crystal & case & method & min. d(O–Ni), adsorbate O to surface Ni [Å] \\
\hline
OH adsorbed on bare Ni(100) & coverage 1.04 per nm², intact & vdW-DF2 & 2.17 \\